formula	symmetry	method	line resistivity at 8 nm linewidth and 300 K (square cross-section, r2SCAN) [μΩ cm]
Sc2Rh3Zn	P-3m1, no. 164	DFT-r2SCAN	26.5
YbCoSi3	I4mm, no. 107	DFT-r2SCAN	34.8
PdPtZn2	P4/mmm, no. 123	DFT-r2SCAN	12.7
KBaAu4	P6/mmm, no. 191	DFT-r2SCAN	31.8
LuNbB4	P6/mmm, no. 191	DFT-r2SCAN	23.2
LaCuSi	P-6m2	DFT-r2SCAN	78.2
HfTi2Ru3	P4/mmm, no. 123	DFT-r2SCAN	28.8
Pd5Tl3Se2	I4/mmm, no. 139	DFT-r2SCAN	47.9
NbSiB	Cmcm, no. 63	DFT-r2SCAN	25.0
La3InI3	Pm-3m, no. 221	DFT-r2SCAN	104.3
Hf3W2ReGe3	Amm2	DFT-r2SCAN	97.6
RbIn4	I4/mmm	DFT-r2SCAN	38.3
MgZnSi	F-43m	DFT-r2SCAN	162.9
LiPdCu4	Cmmm, no. 65	DFT-r2SCAN	11.7
Mg3CuAl3Si2	P-62m, no. 189	DFT-r2SCAN	39.0
ThRhSn	P-62m, no. 189	DFT-r2SCAN	45.7
LaRu2GeAs	I4mm, no. 107	DFT-r2SCAN	23.5